Task: estimate the r2SCAN meta-GGA result for Au2Ti2C (R-3m, #166).
Answer: E_form -0.6 eV per atom

Q: What does r2SCAN meta-GGA give for ZnPdCa3 (P21/m, #11)?
A: The E_form is -0.4 eV per atom.

Q: What does r2SCAN+U give for NiCu3F6 (C2/m, #12)?
A: The E_form is -1.7 eV per atom.

Q: What does r2SCAN meta-GGA give for LiSr2InB4O10 (P21/c)?
A: The E_form is -2.7 eV per atom.

Task: estimate the r2SCAN+rVV10 result for Tl2Mn2InSe6 (C2/m).
Answer: E_form -0.6 eV per atom

Task: estimate the r2SCAN meta-GGA result for AgFe4Ta (F-43m, #216).
Answer: E_form 0.1 eV per atom

Task: estimate the r2SCAN meta-GGA result for InNi2Ca2 (C2/c, #15).
Answer: E_form -0.3 eV per atom

Task: estimate the r2SCAN meta-GGA result for In2FeLa6 (P-62m, #189).
Answer: E_form -0.3 eV per atom

Q: What does r2SCAN meta-GGA give for Y2RuSi2 (C2/m)?
A: The E_form is -0.9 eV per atom.

Q: What does r2SCAN meta-GGA give for Ga6RhSr (P4/mmm, #123)?
A: The E_form is -0.5 eV per atom.

Task: estimate the r2SCAN+rVV10 result for ULaO2I2 (P4mm, #99).
Answer: E_form -2.8 eV per atom

Task: estimate the r2SCAN meta-GGA result for GeNbS2 (P63/mmc, #194).
Answer: E_form -0.8 eV per atom

Task: estimate the r2SCAN+rVV10 result for PaAcCa2P4 (P2/m, #10).
Answer: E_form -1.5 eV per atom

Task: estimate the r2SCAN meta-GGA result for Ag3Li4RbCl12 (Im-3, #204).
Answer: E_form -1.3 eV per atom

Task: estimate the r2SCAN+rVV10 result for MgAg2Cs2Br6 (R-3m, #166).
Answer: E_form -1.3 eV per atom

Task: estimate the r2SCAN meta-GGA result for FeScP (Pnma, #62).
Answer: E_form -1.1 eV per atom

Task: estimate the r2SCAN+rVV10 result for Ba2Eu2BiSbO (I4mm).
Answer: E_form -1.8 eV per atom

Q: What does r2SCAN+rVV10 give for C11H19Cl4N3O2Sn (P-1)?
A: The E_form is -0.4 eV per atom.

Task: estimate the r2SCAN+U result for Mn4Ca3SrO12 (Pm, #6).
Answer: E_form -2.5 eV per atom

Task: estimate the r2SCAN meta-GGA result for Sc5Ga2Ge (I4/mcm).
Answer: E_form -0.7 eV per atom

Task: estimate the r2SCAN meta-GGA result for Zn3CoY10 (P63/mmc, #194).
Answer: E_form -0.2 eV per atom

Q: What does r2SCAN meta-GGA give for AuPdLa2 (Amm2, #38)?
A: The E_form is -0.9 eV per atom.

Q: What does r2SCAN meta-GGA give for CaPd7Bi2 (I4/mmm)?
A: The E_form is -0.3 eV per atom.

Q: What does r2SCAN meta-GGA give for GaIn2RuBa (P4/mmm, #123)?
A: The E_form is -0.4 eV per atom.